Computed values

[PBE0-D3(BJ)//ωB97X-D3(BJ)] gas-phase dissociation HfEtCl3 → HfEtCl2 + Cl (remark: not checked against measurements): BDE at 0 K = 5.39 eV
[r2SCAN meta-GGA] near-interfacial V_O in an amorphous SiO2/InGaZnO4 bilayer, both layers amorphous, 4.1 Å into the amorphous SiO2 from interface 1, at a site bonded to 2 Si (remark: one site in one model; not converged with the cell's size; the same calculation in HSE06 missed its lab check): U_eff (q = +1) = -0.40 eV
[r²SCAN+rVV10] a free-standing (110) film of 9 cation layers cut from cubic (fluorite, Fm-3m) CeO2, bare (remark: not checked against measurements): average cation Bader charge in cation layer 1 from the surface (averaged over both surfaces) = 2.31 e, average cation Bader charge in cation layer 2 from the surface (averaged over both surfaces) = 2.38 e, average cation Bader charge in cation layer 3 from the surface (averaged over both surfaces) = 2.38 e, average cation Bader charge in cation layer 4 from the surface (averaged over both surfaces) = 2.39 e, average cation Bader charge in cation layer 5 from the surface (averaged over both surfaces) = 2.38 e
[ωB97M-V//r²SCAN+rVV10] NH2/NH-terminated amorphous Si3N4 (4.3 NH2/nm², 4.3 NH/nm²), reaction N-H* + HfCp2Cl2 → N-Hf(C5H5)2Cl* + HCl (HfCp2Cl2 = dichlorobis(cyclopentadienyl)hafnium) at a full inhibitor layer of acetic acid (bound by AcOH + NH2* → C2H3O2* + NH3; 4.3 per nm²), less one molecule per cell,, 1.16 nm² cell (remark: not checked against measurements; its edge-sharing tetrahedra may be unusually reactive; one patch of a glass that a learned potential made; the slab has a lower form): energy of the transition state with respect to the separated reactants = 1.84 eV, activation barrier from the adsorbed state = 3.04 eV, ΔE_TS = E_TS(with inhibitor) − E_TS(without inhibitor), best site on each surface = 1.88 eV, overall energy change of reaction from isolated reactants to isolated products = 0.70 eV
[HSE06 hybrid DFT] tetragonal (P42/nmc) Hf0.5Zr0.5O2 with Si on 6.25% of the cation sites and uncompensated vacancies on 3.12% of the O sites, stress-free, one quasi-random Hf15Zr15Si2O62 cell (remark: the same calculation in r2SCAN+rVV10 missed its lab check; the tetragonal cell is distorted, and is tetragonal only on average): ε_r^S (static, mean) = 30.2, smallest eigenvalue of the static ε_r tensor at zero strain change = 18.8, intermediate principal static dielectric constant at constant strain = 32.1, largest principal low-frequency dielectric constant, clamped (fixed strain) = 39.7
[ωB97M-V//ωB97X-D3(BJ)] TiCl3(O2CH)⁻(g) → TiCl3⁻(g) + O2CH(g) (remark: not checked against measurements): fragmentation energy at 0 K = 4.71 eV
[transition-state theory on optB88-vdW//r²SCAN+rVV10] bare cubic TaN(100), distorted, reaction MoF6 → MoF5* + F*, 1.54 nm² cell, gas at 10 Pa (remark: r2SCAN+rVV10 missed its lab check on sticking probabilities; a lower path may exist; a structure isn't fully relaxed; its electronic state is in doubt; the ideal slab's distortion is peculiar to this cell): Arrhenius activation energy of the reaction from the adsorbed state at 250 °C = 0.11 eV, decadic logarithm of the rate coefficient in s⁻¹ for reaction out of the adsorbed state at 250 °C = 12.0, log10(k_−1/s⁻¹) for the reverse step at 250 °C = -10.7, log10 of the reactive sticking coefficient at 250 °C = 0.0
[r2SCAN meta-GGA] hexagonal Zr (No. 194), Al diffusion by exchange with a vacancy, on Zr's site, paired with a vacancy of Zr: magnetic moment of the aluminum atom in the minimum-energy configuration = 0.0 μB, defect relaxation volume in the ground state = -18.7 Å^3, shortest Al-Zr distance in the lowest-energy state = 3.08 Å
[DD-PBE0 on HSE06 geometries] monoclinic HfO2, Mo_i center, charge +3, spin 1/2, about C1 symmetry, nucleus: O with 3 Hf at 2.12 to 2.38 Å and 1 Mo at 2.15 Å, 2.15 Å from the atom with the most spin: isotropic hyperfine interaction with the oxygen-17 nucleus = -0.57 MHz, uniaxial hyperfine constant b of the oxygen-17 nucleus (A∥ = a + 2b) = -3.65 MHz, ¹⁷O nuclear quadrupole coupling e²Qq/h = -3.90 MHz, ∫(ρ↑ − ρ↓) dV over the atom's Voronoi cell = 0.023 electrons
[DFT-LDA] parallel bilayer of CdI2-type PbCl2 on InSe midway between AbbA BcA and AbbA CaB stacking, sites lettered from the bottom, anions in capitals, strained to a common lattice (remark: not checked against measurements): total energy with respect to AbbA BcA stacking = 14.59 meV per unit cell, perpendicular distance between facing atomic planes of neighbouring layers = 2.957 Å, electrostatic potential of the top vacuum region relative to the bottom one = 62.7 mV
[r2SCAN meta-GGA] amorphous indium gallium zinc oxide with an atomic ratio of In:Ga:Zn = 4:2:3, In atom (bonded to 5 O; 3.95 Å from the defect) at an O vacancy (charge +2; the missing O was bonded to 1 In, 1 Ga and 1 Zn; nearest metals Zn at 2.2 Å, In at 2.2 Å, Ga at 2.3 Å, Zn at 3.3 Å and In at 3.4 Å) (remark: not checked against measurements; a learned potential made the glass; without the cell's charged background, about 0.2 eV higher per unit of positive charge; with the core hole its sign may differ): initial-state In 1s binding energy relative to the average for indium in the defect-free film = 0.24 eV, In 1s BE shift (initial state only, same atom, defective minus pristine) = 0.06 eV
[ωB97M-V//ωB97X-D3(BJ)] gaseous Sn(acac), name: (acetylacetonato)tin (remark: not checked against measurements): vertical ionization energy = 5.79 eV, adiabatic ionisation potential (AIP) = 5.60 eV, electron affinity (vertical) = 0.01 eV
[r2SCAN meta-GGA] polar orthorhombic (Pca21) HfO2 with Ba on 3.12% of the cation sites and compensating vacancies on 1.56% of the O sites, (111) film at -1% biaxial strain, one quasi-random Hf31BaO63 cell, single domain, axis 1 the long one and 3 along the polarization as counted from fluorite (remark: not checked against measurements): elastic constant C11 = 395 GPa, elastic constant C22 = 385 GPa, elastic constant C33 = 387 GPa, elastic constant C23 = 127 GPa, elastic constant C13 = 118 GPa, elastic constant C12 = 149 GPa
[HSE06 hybrid DFT] diamond cubic Si, Se_Si center, in its lowest form at each charge: (+2/+1) double donor level above the valence band = 0.52 eV, pressure coefficient of ε(+2/+1) − E_V = -2 meV/GPa, pressure coefficient of E_C − ε(+2/+1) = -15 meV/GPa [measured: Si (Fd-3m): defect level below the conduction band 306.6 meV (for Se, double donor, neutral Se0 (0/+), isolated Se, B-center, infrared absorption)]
[harmonic transition-state theory on r²SCAN+rVV10//rev-vdW-DF2] reaction SiOCH(CH2N(CH3)2)(CH3)* → dmap* + Si* on Si-terminated NiSi2(111), dmap: 1-dimethylamino-2-propoxide (remark: the same calculation in rev-vdW-DF2 missed its lab check on barriers; no saddle was found on the path): log10(k_1/s⁻¹), forward step, T = 200 °C = 12.0, log10(k_1/s⁻¹), forward step, T = 300 °C = 12.3, log10(k_1/s⁻¹), forward step, T = 400 °C = 12.6, lg(k_rev/s⁻¹) at 300 °C, site-normalised, unit coverages = 6.9
[r²SCAN+rVV10] hydroxylated MgO(111), with 13.1 bridging OH per nm², 0.92 nm² cell: highest occupied energy level in the top half of the slab with respect to vacuum = -3.83 eV, lowest unoccupied state in the upper half of the slab, referenced to the vacuum level = -0.58 eV